Calculated properties

r2SCAN predicts that an O atom (bonded to 4 In; 2.75 Å from the defect) at an O vacancy holding two H (charge +2; as one H on metal and a hydroxyl; the missing O was bonded to 2 In, 1 Ga and 1 Zn; nearest metals Zn at 2.0 Å, In at 2.2 Å, In at 2.3 Å, Ga at 2.5 Å and In at 3.4 Å) in amorphous indium gallium zinc oxide with an atomic ratio of In:Ga:Zn = 1:2:1 (remark: not checked against measurements; a learned potential made the glass; without the cell's charged background, about 0.2 eV higher per unit of positive charge; with the core hole its sign may differ) has an initial-state O 1s core-level binding energy shift relative to the O average in the defect-free film of 0.98 eV and an initial-state oxygen 1s core-electron binding energy minus that of the same atom without the defect of 0.97 eV.
r2SCAN predicts that an O atom (of a hydroxyl; neighbours Ga at 2.07 Å (which has 5 O), Ga at 2.23 Å (6 O), In at 2.26 Å (6 O); H at 0.984 Å; 0.98 Å from the defect) at interstitial H (charge -1; as a hydroxyl; nearest metals Ga at 2.5 Å, In at 2.7 Å, Ga at 2.7 Å, In at 2.9 Å and Ga at 3.1 Å) in amorphous In-Ga-Zn oxide (In:Ga:Zn = 3:1:1) (remark: not checked against measurements; a learned potential made the glass; it may ionize in a larger cell; metals trap two of the electrons, and in HSE06 such forms are almost never as stable as charge +1; includes a lasting rearrangement of the glass; without the cell's charged background, about 0.2 eV higher per unit of positive charge; with the core hole its sign may differ) has an initial-state O 1s core-level binding energy shift relative to the O average in the defect-free film of 0.64 eV and an initial-state oxygen 1s core-electron binding energy minus that of the same atom without the defect of 0.38 eV.
r2SCAN gives an O atom (bonded to 1 In and 2 Ga; 3.62 Å from the defect) at interstitial H (charge -1; as H on metal; nearest metals Zn at 1.8 Å, In at 1.9 Å, Ga at 2.9 Å, Zn at 2.9 Å and In at 3.1 Å) in amorphous indium gallium zinc oxide with an atomic ratio of In:Ga:Zn = 1:4:1 (remark: not checked against measurements; a learned potential made the glass; usually not the lowest form at this charge; without the cell's charged background, about 0.2 eV higher per unit of positive charge; with the core hole its sign may differ) an initial-state O 1s core-level binding energy shift relative to the O average in the defect-free film of -0.10 eV and an initial-state oxygen 1s core-electron binding energy minus that of the same atom without the defect of -0.22 eV.
r2SCAN predicts that an O atom (bonded to 1 In and 3 Zn; 3.37 Å from the defect) at an O vacancy (charge +2; the missing O was bonded to 4 Zn; nearest metals Zn at 1.9 Å, Zn at 2.1 Å, Zn at 2.4 Å, Zn at 2.9 Å and Zn at 2.9 Å) in amorphous indium zinc oxide with an atomic In:Zn ratio of 1:3 (remark: not checked against measurements; a learned potential made the glass; without the cell's charged background, about 0.2 eV higher per unit of positive charge; with the core hole its sign may differ) has an initial-state O 1s core-level binding energy shift relative to the O average in the defect-free film of 0.24 eV and an initial-state oxygen 1s core-electron binding energy minus that of the same atom without the defect of 0.15 eV.
r2SCAN predicts that an O atom (bonded to 1 In, 2 Ga and 1 Zn; 2.86 Å from the defect) at an O vacancy holding one H (charge +1; as H on metal; the missing O was bonded to 2 Ga and 1 Zn; nearest metals Ga at 1.8 Å, Ga at 1.8 Å, Zn at 2.6 Å, Zn at 3.2 Å and Ga at 3.4 Å) in amorphous indium gallium zinc oxide with an atomic ratio of In:Ga:Zn = 1:3:6 (remark: not checked against measurements; a learned potential made the glass; without the cell's charged background, about 0.2 eV higher per unit of positive charge; with the core hole its sign may differ) has an initial-state O 1s core-level binding energy shift relative to the O average in the defect-free film of -0.11 eV and an initial-state oxygen 1s core-electron binding energy minus that of the same atom without the defect of 0.08 eV.
r2SCAN predicts that an O atom (bonded to 1 In and 2 Zn; to 2 In and 2 Zn without the defect; 3.21 Å from the defect) at interstitial H (charge -1; as H on metal; nearest metals Zn at 1.6 Å, Zn at 1.9 Å, In at 2.2 Å, Zn at 3.0 Å and In at 3.4 Å) in amorphous indium zinc oxide with an atomic In:Zn ratio of 1:2 (remark: not checked against measurements; a learned potential made the glass; usually not the lowest form at this charge; without the cell's charged background, about 0.2 eV higher per unit of positive charge; with the core hole its sign may differ) has an initial-state O 1s core-level binding energy shift relative to the O average in the defect-free film of -0.23 eV and an initial-state oxygen 1s core-electron binding energy minus that of the same atom without the defect of -0.14 eV.
r2SCAN gives an O atom (bonded to 3 In; to 4 In without the defect; 3.32 Å from the defect) at interstitial H (charge -1; as a hydroxyl; nearest metals In at 2.6 Å, In at 3.0 Å, In at 3.0 Å, In at 3.3 Å and In at 3.3 Å) in amorphous indium zinc oxide with an atomic In:Zn ratio of 5:1 (remark: not checked against measurements; a learned potential made the glass; the structure isn't a minimum in HSE06; it may ionize in a larger cell; metals trap two of the electrons, and in HSE06 such forms are almost never as stable as charge +1; includes a lasting rearrangement of the glass; without the cell's charged background, about 0.2 eV higher per unit of positive charge; with the core hole its sign may differ) an initial-state O 1s core-level binding energy shift relative to the O average in the defect-free film of 0.21 eV and an initial-state oxygen 1s core-electron binding energy minus that of the same atom without the defect of 0.36 eV.
r2SCAN predicts that an O atom (bonded to 3 In; 2.02 Å from the defect) at an O vacancy (charge +2; the missing O was bonded to 2 In and 1 Zn; nearest metals In at 2.4 Å, Zn at 2.5 Å, In at 2.6 Å, In at 3.3 Å and In at 3.6 Å) in amorphous indium gallium zinc oxide with an atomic ratio of In:Ga:Zn = 10:1:1 (remark: not checked against measurements; a learned potential made the glass; the structure isn't a minimum in HSE06; includes a lasting rearrangement of the glass; without the cell's charged background, about 0.2 eV higher per unit of positive charge; with the core hole its sign may differ) has an initial-state O 1s core-level binding energy shift relative to the O average in the defect-free film of 0.01 eV and an initial-state oxygen 1s core-electron binding energy minus that of the same atom without the defect of 0.47 eV.
r2SCAN predicts that an O atom (bonded to 3 Ga; 3.81 Å from the defect) at interstitial H (charge -1; as H on metal; nearest metals Zn at 1.7 Å, Ga at 1.7 Å, Ga at 3.2 Å, Ga at 3.3 Å and Ga at 3.4 Å) in amorphous gallium zinc oxide with an atomic Ga:Zn ratio of 2:1 (remark: not checked against measurements; a learned potential made the glass; usually not the lowest form at this charge; includes a lasting rearrangement of the glass; without the cell's charged background, about 0.2 eV higher per unit of positive charge; with the core hole its sign may differ) has an initial-state O 1s core-level binding energy shift relative to the O average in the defect-free film of 0.33 eV and an initial-state oxygen 1s core-electron binding energy minus that of the same atom without the defect of -0.04 eV.
r2SCAN predicts that an O atom (bonded to 1 In, 1 Ga and 2 Zn; to 1 Ga and 2 Zn without the defect; 3.62 Å from the defect) at interstitial H (charge -1; as a hydroxyl; nearest metals Zn at 2.5 Å, Zn at 2.6 Å, Ga at 2.7 Å, In at 2.9 Å and Zn at 3.0 Å) in amorphous In-Ga-Zn oxide (In:Ga:Zn = 1:1:2) (remark: not checked against measurements; a learned potential made the glass; metals trap two of the electrons, and in HSE06 such forms are almost never as stable as charge +1; includes a lasting rearrangement of the glass; without the cell's charged background, about 0.2 eV higher per unit of positive charge; with the core hole its sign may differ) has an initial-state O 1s core-level binding energy shift relative to the O average in the defect-free film of 0.22 eV and an initial-state oxygen 1s core-electron binding energy minus that of the same atom without the defect of -0.25 eV.
r2SCAN gives an O atom (bonded to 1 In and 3 Zn; 3.33 Å from the defect) at an O vacancy (charge 0; the missing O was bonded to 1 In, 1 Ga and 2 Zn; nearest metals Zn at 1.6 Å, Zn at 1.6 Å, In at 2.0 Å, Ga at 2.3 Å and Zn at 3.3 Å) in amorphous indium gallium zinc oxide with an atomic ratio of In:Ga:Zn = 2:1:3 (remark: not checked against measurements; a learned potential made the glass; with the core hole its sign may differ) an initial-state O 1s core-level binding energy shift relative to the O average in the defect-free film of -0.10 eV and an initial-state oxygen 1s core-electron binding energy minus that of the same atom without the defect of 0.35 eV.
r2SCAN gives an O atom (bonded to 1 In and 2 Ga; 2.99 Å from the defect) at an O vacancy holding two H (charge 0; as two H on metals; the missing O was bonded to 3 Ga; nearest metals Ga at 1.9 Å, Ga at 2.0 Å, Ga at 2.1 Å, Ga at 3.7 Å and Ga at 3.9 Å) in amorphous indium gallium oxide with an atomic In:Ga ratio of 1:5 (remark: not checked against measurements; a learned potential made the glass; with the core hole its sign may differ) an initial-state O 1s core-level binding energy shift relative to the O average in the defect-free film of 0.67 eV and an initial-state oxygen 1s core-electron binding energy minus that of the same atom without the defect of -0.02 eV.
r2SCAN predicts that an O atom (bonded to 3 Ga; 2.29 Å from the defect) at interstitial H (charge -1; as a hydroxyl; nearest metals Ga at 2.4 Å, Ga at 2.5 Å, Ga at 2.8 Å, Ga at 3.0 Å and Ga at 3.0 Å) in amorphous Ga2O3 (remark: not checked against measurements; a learned potential made the glass; metals trap two of the electrons; includes a lasting rearrangement of the glass; without the cell's charged background, about 0.2 eV higher per unit of positive charge; with the core hole its sign may differ) has an initial-state O 1s core-level binding energy shift relative to the O average in the defect-free film of 0.19 eV and an initial-state oxygen 1s core-electron binding energy minus that of the same atom without the defect of -0.40 eV.
r2SCAN gives an O atom (bonded to 2 In, 1 Ga and 1 Zn; 3.64 Å from the defect) at interstitial H (charge +1; as a hydroxyl; nearest metals Ga at 2.4 Å, Zn at 2.5 Å, Ga at 3.2 Å, Ga at 3.3 Å and In at 3.4 Å) in amorphous InGaZnO4 cooled from the melt at 270 K/ps (remark: not checked against measurements; a learned potential made the glass; without the cell's charged background, about 0.2 eV higher per unit of positive charge; with the core hole its sign may differ) an initial-state O 1s core-level binding energy shift relative to the O average in the defect-free film of 0.94 eV and an initial-state oxygen 1s core-electron binding energy minus that of the same atom without the defect of 0.44 eV.
r2SCAN predicts that an O atom (bonded to 2 Ga and 1 Zn; 3.29 Å from the defect) at an O vacancy (charge +2; the missing O was bonded to 1 Ga and 3 Zn; nearest metals Zn at 2.3 Å, Zn at 2.8 Å, Zn at 3.3 Å, Zn at 3.3 Å and Zn at 3.6 Å) in amorphous Ga-Zn oxide (Ga:Zn = 1:2) (remark: not checked against measurements; a learned potential made the glass; includes a lasting rearrangement of the glass; without the cell's charged background, about 0.2 eV higher per unit of positive charge; with the core hole its sign may differ) has an initial-state O 1s core-level binding energy shift relative to the O average in the defect-free film of -0.17 eV and an initial-state oxygen 1s core-electron binding energy minus that of the same atom without the defect of -0.20 eV.
r2SCAN gives an O atom (bonded to 3 Ga; 3.53 Å from the defect) at interstitial H (charge +1; as a hydroxyl; nearest metals Ga at 2.3 Å, Ga at 2.4 Å, Ga at 2.7 Å, Ga at 2.9 Å and Ga at 3.1 Å) in amorphous Ga-Zn oxide (Ga:Zn = 5:1) (remark: not checked against measurements; a learned potential made the glass; without the cell's charged background, about 0.2 eV higher per unit of positive charge; with the core hole its sign may differ) an initial-state O 1s core-level binding energy shift relative to the O average in the defect-free film of -0.15 eV and an initial-state oxygen 1s core-electron binding energy minus that of the same atom without the defect of 0.05 eV.